First-principles data

With DFT (PBEsol), we obtain for the (100) surface of FeCoNi [I4mm] (6.1 Å film) a net magnetic moment of 1.70 μB per atom. Calculations on tantalum on the tungsten site in WReO6 [#123] (1-in-4 replacement) with PET-MAD-S 1.6 (machine-learned potential) yield a substitution energy of -1.67 eV. Calculations on the (100) surface of HfSnO4 [Cmmm] (10.2 Å film) with DFT (PBEsol) yield a mean distance to the nearest neighbour of 2.020 Å, a distance between the film's outermost nuclei of 9.347 Å and a shortest distance between two atoms of 1.969 Å. Calculations on arsenic on the silicon site in MnSi2 [#140] (1-in-16 replacement) with r2SCAN+rVV10 yield a density of states within about 0.4 eV of the Fermi level of 0.562 states/eV per atom. With PBE+D3(BJ), we obtain for the (110) tetragonal SiS2 surface (slab thickness = 17.1 Å) a computed smallest direct gap of 2.432 eV. Calculations on the (001) rock salt CaSe surface [#225] (slab thickness = 8.8 Å) with DFT (PBEsol) yield a computed band gap of 2.11 eV. In experiments on bulk CaSe (NaCl structure, Fm-3m), the band gap is 3.85 eV (2 K, indirect, X-Gamma). Calculations on Cd5S2SeTe2 [#160] with DFT (PBEsol) yield a lowest optical phonon at the zone centre (negative if imaginary) of 21.04 cm⁻¹. Calculations on the (10-10) surface of FePd [P63/mmc] (4.6 Å film) with DFT (PBEsol) yield a surface energy of 1.76 J/m².